First-principles data

hybrid DFT (HSE06) run on 4H-SiC, point defect N_i, 4H polytype, charge 0, spin 1/2, about Cs symmetry, nucleus: C with 4 Si at 1.84 to 1.89 Å, 3.83 Å from the atom with the most spin finished: A_iso(¹³C) = 12.6 MHz, dipolar ¹³C hyperfine coupling constant T (A∥ = a_iso + 2T) = 1.71 MHz, net spin within the atom's Voronoi cell = 0.015 electrons, Ns↑ − Ns↓ in the atom's PAW sphere = 0.002 electrons, p-orbital spin population in the atom's PAW sphere = 0.008 electrons